Simulation summary

ωB97M-V//ωB97X-D3(BJ) run on gaseous GeFI2, name: fluorodiiodogermyl radical finished: I 5p share of the orbital emptied by vertical ionization = 48 %, Ge 4p share of the orbital emptied by vertical ionization = 23 %, Ge 4s share of the orbital emptied by vertical ionization = 20 %, F 2p share of the orbital emptied by vertical ionization = 6 %, root-mean-square radius of the orbital emptied by vertical ionization = 2.3 Å